DFT results

crystal & space group & method & calculated band-gap energy [eV] \\
\hline
ordered Al0.75Ga0.25P0.25As0.5Sb0.25 & #1 & HSE06 & 1.70 \\